[HSE06 at r2SCAN's lattice] zinc-blende boron arsenide, Si–H defect pair (Si_B–H_i), charge 0, C3v symmetry: bond length r(H–Si) at the defect centre (64-site cell, one-point Brillouin-zone sampling) = 1.531 Å
[DD-PBE0] in-plane diffusion of the O vacancy within the (120) twin boundary in monoclinic HfO2, charge +2 (remark: the same calculation in r2SCAN missed its lab check; no finite-size charge correction): migration energy along [001] = 0.84 eV, Em (in-plane, ⊥ [001]) = 1.15 eV, minimum migration barrier over directions, relative to the bulk value = 0.01 eV
[ωB97M-V/SMD//B3LYP-D4] the aqueous cleavage of the Y-O bond of Y(OH)F(H2O)-OY(OH)2(H2O) (a cluster model of Y2O3) by acid hydrolysis with H3O⁺, 3 further explicit waters, etchant at 1 mol/L, hydrolysis (remark: this method missed its lab check; the change with temperature is unreliable; the metal has fewer neighbors than in many solids, so may react far more easily than its film; the metal may hold too few waters; ωB97M-V's barriers on metals are below measured ones; forms with a further bridge, which can be much lower, were left out): overall free-energy barrier ΔG‡ (80 °C, largest climb from the reactants or any earlier minimum) = 52.6 kJ mol⁻¹, log10 of the per-bond transition state theory rate in s⁻¹ at 80 °C in 1 M etchant = 5.1, overall free-energy barrier ΔG‡ (160 °C, largest climb from the reactants or any earlier minimum) = 55.6 kJ mol⁻¹, log10 of the per-bond transition state theory rate in s⁻¹ at 160 °C in 1 M etchant = 6.3
[RPBE on rescaled r2SCAN geometries] added sulfur atom in amorphous TiN, in one cell, at the highest saddle of the easiest endless path, with nearby atoms Ti 2.22, Ti 2.25, Ti 2.32, Ti 2.39, Ti 2.47 Å away, without zero-point energy (remark: not checked against measurements; an unconverged hop may be higher; for H in metallic glasses such barriers are mostly above the measured ones; a learned potential made the glass): per-atom activation energy of the permeation coefficient with spin-triplet S2 gas as the reference = 1.88 eV
[r2SCAN with semicore states] a-Ga-Zn-O (cation ratio Ga:Zn = 1:5), O atom (bonded to 4 Zn at 1.96 to 2.01 Å), defect-free, quenched sample 5 (remark: such values missed their lab check; a learned potential made the glass): ¹⁷O C_Q = 1.01 MHz
[DD-PBE0 on HSE06 geometries] monoclinic gallia, Al–Be defect pair (Al_Ga–Be_Ga), charge +1, spin 1, on the Ga site with 4 O at a mean 1.84 Å and the Ga site with 6 O at a mean 2.00 Å, about C1 symmetry, nucleus: Ga with 6 O at 1.92 to 2.16 Å, 2.16 Å from the atom with the most spin (remark: the isotropic part lacks core polarization): isotropic hyperfine parameter a(⁶⁹Ga) = -18.4 MHz, b(⁶⁹Ga) (axial hf term, A∥ = a + 2b) = -0.40 MHz
[r2SCAN+rVV10] hydroxyl-covered (0001) face of alpha-Al2O3 bearing 15.3 bridged OH groups per square nanometre, Sb atom (in C4H10O2Sb; bonded to 2 O, and to O of the surface) of the adsorbed product of the step O-H* + Sb(OEt)3 → O-Sb(OEt)2* + EtOH, coverage 0.73 per nm² (remark: the product may have lower forms): Sb-O bond distance = 2.01 Å, Sb–O bond length to the surface = 1.94 Å, vertical offset Δz from the highest non-H atom of the pre-adsorption surface = 1.9 Å
[r2SCAN+rVV10] clean AlAs(001)-c(4×4)β, reaction H2S(g) → SH* + H* (dissociative adsorption) at the two atoms of one dimer (bare As and bare As), the dimer is the middle one of its block, 1.28 nm² cell: vibrational zero-point contribution to the energy barrier from the adsorbed state = -0.05 eV, ΔZPE‡ relative to the separated reactants = -0.02 eV, ΔE_ZPE for reactant adsorption before reaction = 0.03 eV, ZPVE correction to the reaction energy from separated reactants to the product = 0.03 eV
[PBEsol on HSE06 geometries] carbon (C) in Fd-3m, Mg–O defect pair (Mg_C–O_C), charge +1, spin 3/2, about Cs symmetry, nucleus: C with 3 C at 1.47 to 1.51 Å and 1 Mg at 1.87 Å, 3.27 Å from the atom with the most spin, mean of 2 alike (remark: the ground state is unsure): carbon-13 contact hyperfine coupling = 12.9 MHz, b(¹³C) (where A∥ = a + 2b) = 15.7 MHz, Voronoi spin population of the atom = 0.382 electrons
[CCSD(T)//ωB97X-D3(BJ)] neutral loss of NH3 on electron ionization of gaseous NbF5(NH3) (products: NbF5⁺ + NH3 + 2 e⁻) (remark: not checked against measurements): thermochemical threshold at 0 K = 14.51 eV
[r2SCAN+rVV10] Si/1T-SnS2 monolayer (single adatom) (remark: may depend on the cell and k-mesh): closest S separation at the energetically most favourable adsorption site = 2.35 Å, height h at the preferred adsorption site, above the top atom of the clean surface = 1.33 Å, Bader charge at the lowest-energy site = 1.20 e, magnitude of the Hirshfeld atomic spin population N↑ − N↓ of the adatom at the minimum-energy site = 0.10 μB
[CCSD(T)//ωB97X-D3(BJ)] the gas-phase dissociative ionization e⁻ + WO2H(OiPr) → WO2H + OiPr⁺ (rearranged) + 2 e⁻ (remark: not checked against measurements; some of this molecule's thresholds have a large triples correction): thermochemical threshold at 0 K = 10.87 eV
[B3LYP-D4/C-PCM with no outer waters] [Hf(C2H3O2)2(OH)4]²⁻ dissolved in water, distorted pentagonal bipyramidal, singlet, ligand bound by 3 carboxyl O; ligand, in any protonation state: acetate: maximum harmonic vibrational wavenumber = 3847 cm⁻¹
[r2SCAN+rVV10] α-quartz SiO2(10-10) with 7.6 vicinal silanols per nm², after replacing 7.6 OH per nm² by Cl, reaction OH(surface) + HCl(g) → Cl(surface) + H2O(g), 1.31 nm² cell (remark: not checked against measurements): mean reaction energy between zero coverage and this coverage = 0.42 eV, mean ΔE_rxn from 5.4 nm⁻² up to this coverage = 0.40 eV
[DD-r2SCAN] hexagonal lanthanum(III) oxide, Sc substitutional on La (Sc_La), net spin 1 μB at charge +1 and 0 μB at charge 0 (remark: the host also self-traps holes; such values missed their lab check): vertical emission energy for recombination of a valence band hole with the defect in charge state 0 = 0.08 eV, vertical photoionisation energy for hole release from charge state +1 = 2.24 eV
[ωB97M-V/SMD//B3LYP-D4] the intermediate in the aqueous cleavage of the Si-H bond of Si(SiH3)F2-H (a cluster model of silicon) by F⁻ with NH4⁺, 3 further explicit waters, etchant at 1 mol/L, its parts already together, associative path; at this point: adduct: Si–H(leaving group) Wiberg bond index = 0.80, intrinsic atomic orbital (IAO) charge on the Si center = 1.37 e, leaving-hydrogen IAO charge = -0.27 e, Wiberg index of the Si–O bond just formed = 0.26
[r2SCAN molecular dynamics] clean monoclinic ZrO2(-111) surface, recoil ejection of O from the surface, kick 25° from the outward normal at a random open azimuth to the O atom, which has 2 O-Zr bonds to the surface and is outermost, 1.33 nm² cell at 0 K, one trajectory after a recoil of 13.18 eV: normal translational energy En of O at time 5.11 fs = 9.16 eV, normal translational energy En of O at time 9.92 fs = 6.69 eV, normal translational energy En of O at time 16.31 fs = 4.35 eV, normal translational energy En of O at time 23.44 fs = 2.98 eV, normal translational energy En of O at time 32.38 fs = 1.96 eV, normal translational energy En of O at time 44.7 fs = 1.25 eV
[r²SCAN] a-InGaZnO4 model prepared by cooling at 3 K/ps, O atom (bonded to 1 In and 2 Ga; 2.55 Å from the defect) at an O vacancy with one H 3.6 Å away (charge -1; as H on metal; the missing O was bonded to 2 In and 1 Zn; the metals nearest to the vacant site are Zn at 1.4 Å, Ga at 1.5 Å, In at 2.4 Å, Zn at 2.9 Å and Zn at 3.5 Å) (remark: such values missed their lab check; a learned potential made the glass; metals trap two of the electrons, and in HSE06 such forms are almost never as stable as charge +1): ¹⁷O C_Q = 5.25 MHz, EFG asymmetry parameter η = 0.55
[PBEsol on HSE06 geometries] amorphous In3GaZn2O8 capped with amorphous HfO2, model's only O atom bonded to two Hf, one Ga and one In in the amorphous HfO2 in a stack (remark: atoms' shifts narrowly missed their lab check; one small model of the interface): O 1s ΔBE (initial state) vs. the a-HfO2 interior average = 0.35 eV
[r2SCAN on HSE06 geometries] aluminum nitride (AlN), Zr–H defect pair (Zr_Al–H_i), charge -1, spin 1/2, about Cs symmetry: total spin population on the Al atoms = 0.18 electrons, total spin population on the H atoms = 0.07 electrons, total spin population on the N atoms = 0.25 electrons, total spin population on the Zr atoms = 0.50 electrons
[harmonic transition-state theory on rev-vdW-DF2] the reaction Al(C2H5)(dmap)* → Al(dmap)* + C2H5* on Al/Cu-terminated θ-CuAl2(101), dmap: 1-dimethylamino-2-propoxide (remark: this method missed its lab check on barriers): log10 of the rate constant of the forward reaction in s⁻¹ at 200 °C = 2.5, log10 of the rate constant of the forward reaction in s⁻¹ at 300 °C = 4.2, log10 of the rate constant of the forward reaction in s⁻¹ at 400 °C = 5.4, log10 of the reverse reaction rate per site in s⁻¹ at unit coverages and 300 °C = 5.0
[rev-vdW-DF2] RhCp(CO)2 adsorbed on Rh(211) precovered with 7.9 O per nm², 1.78 nm² cell (remark: this method missed its lab check on clean surfaces; the layer rearranges into a higher form than its reference, and a lower one may exist; an adsorbate's ring lies on the surface, and has nearly left its metal): adsorption energy, with more negative values meaning stronger binding = -2.14 eV
[transition-state theory on PBEsol with r2SCAN+rVV10's prefactor] one Co adatom on 0.25 ML O/Ru(0001) (remark: not checked against measurements; functionals disagree on its spin; the added element's arrangement is assumed): jump rate per path along the easiest diffusion direction at 25 °C = 560000 s⁻¹, jump rate per path along the easiest diffusion direction at 100 °C = 1.2e+07 s⁻¹, jump rate per path along the easiest diffusion direction at 250 °C = 3.8e+08 s⁻¹, jump rate per path along the easiest diffusion direction at 400 °C = 2.6e+09 s⁻¹
[r2SCAN+rVV10] tetragonal P42/nmc HfO2 with Ca and Nb substituting 6.25% and 12.5% of the cations, respectively, stress-free, one quasi-random Hf26Nb4Ca2O64 cell (remark: this method missed its lab check; the tetragonal cell is distorted, and is tetragonal only on average): total energy relative to the ferroelectric orthorhombic phase (Pca21) = 41.8 meV per formula unit
[r2SCAN+rVV10] Li-Ti co-doped h-BN-like GaN (12.5% Li, 25% Ti of cation sites), constrained to be planar, stress-free, one quasi-random Ga30Ti12Li6N48 cell (remark: not checked against measurements): unit-cell edge length a = 3.367 Å, unit-cell dimension along the c axis = 4.482 Å
[r2SCAN+rVV10//rev-vdW-DF2] elementary step NH3* → NH2* + H* on Ir(111) precovered with 1.9 cyclopentadienyl groups per nm², 1.61 nm² cell (remark: the same calculation in rev-vdW-DF2 missed its lab check on clean surfaces' barriers; the layer has a lower arrangement that the search missed): forward activation barrier from the adsorbed reactant = 1.24 eV
[RPBE at r2SCAN's lattice] wurtzite beryllia in P6_3mc, F substitutional on O (F_O), charge -1, Cs symmetry, atom: the defect's F, with 3 Be as neighbours: largest wavenumber from the one-atom partial Hessian (rest of the lattice frozen) = 614 cm⁻¹
[HSE] interstitial N near the interface of SiO2 on Si3N4, 3.1 Å into the amorphous Si3N4 from interface 1, bonded to 1 N + 2 Si at charge +1, bonded to 3 Si at charge -3 (remark: one site in one model; the glass itself may hold the carrier; this method missed its lab check): vertical trap level ET − EV(a-Si3N4) for charge +1 → 0 = 2.13 eV, Franck-Condon relaxation energy in charge state 0 after the vertical transition from +1 = 1.26 eV, vertical trap level ET − EV(a-Si3N4) for charge 0 → +1 = -0.31 eV, Franck-Condon relaxation energy in charge state +1 after the vertical transition from 0 = 1.18 eV, ΔQ = (Σ mi ΔR_i²)^½ between charge states +1 and 0 = 1.7 amu^½ Å
[r²SCAN] a-Ga-Zn-O (cation ratio Ga:Zn = 5:1), O atom (bonded to 3 Ga; 3.16 Å from the defect) at an O vacancy holding one H (charge -1; as H on metal; the missing O was bonded to 2 Ga and 1 Zn; nearest metals Ga at 1.6 Å, Ga at 1.6 Å, Zn at 2.3 Å, Ga at 2.9 Å and Ga at 3.1 Å) (remark: such values missed their lab check; a learned potential made the glass; metals trap two of the electrons): ¹⁷O C_Q = 5.18 MHz, EFG asymmetry parameter η = 0.77
[optB86b-vdW on r2SCAN geometries] trimolybdenum silicide (Mo3Si) in Pm-3n, Au in solid solution, rich limits set by the pure elements or spontaneous vacancies, ignoring other compounds (remark: the same calculation in r2SCAN missed its lab check; this route is in doubt): Mo-rich equilibrium activation enthalpy of diffusion via V_Mo, with its most stable site as the zero of energy = 5.78 eV, Si-rich equilibrium activation enthalpy of diffusion via V_Mo, with its most stable site as the zero of energy = 3.74 eV
[r2SCAN+rVV10] bilayer of GaSe-type Ga2SSe (Se-Ga-Ga-S from the bottom) on SnS2 with its upper layer shifted 5/6 of the cell's long diagonal from AbC CbbC stacking, sites lettered from the bottom, anions in capitals, strained to a common lattice, AbC AccA is at 1/3 (remark: not checked against measurements): energy relative to AbC AccA stacking = 45.06 meV per unit cell, interlayer distance between facing atomic planes = 3.582 Å, electrostatic potential jump from the vacuum below to the vacuum above = -200.6 mV
[r2SCAN+rVV10] phosphorus (P) in Cmce, black-phosphorus-type structure, axes a < c < b, in tension along [100], other stresses relaxed: gap between the layers (at 12.5% tensile strain) = 3.001 Å, gap between the layers (at 15% tensile strain) = 2.967 Å, gap between the layers (at 17.5% tensile strain) = 2.952 Å, gap between the layers (at 20% tensile strain) = 2.934 Å